Calculated properties

PtBe [Pm-3m]
functional: time-dependent r2SCAN
TDDFT principal electron energy-loss peak position: 25.2 eV

RhIr6Pt [Fm-3m]
functional: time-dependent r2SCAN
TDDFT principal electron energy-loss peak position: 34.1 eV

RaBeCl4 [#88]
functional: time-dependent LDA
TDDFT principal electron energy-loss peak position: 22.8 eV

AlSiS4 [C2/m]
functional: time-dependent LDA
TDDFT principal electron energy-loss peak position: 19.2 eV

MoRhB [#62]
functional: time-dependent LDA
TDDFT principal electron energy-loss peak position: 27.2 eV

RbBS8 [#5]
functional: time-dependent LDA
TDDFT principal electron energy-loss peak position: 20.4 eV

NiTi3S6 [#148]
functional: time-dependent LDA
TDDFT principal electron energy-loss peak position: 21.9 eV

LiAsCl6 [#148]
functional: time-dependent LDA
TDDFT principal electron energy-loss peak position: 22.4 eV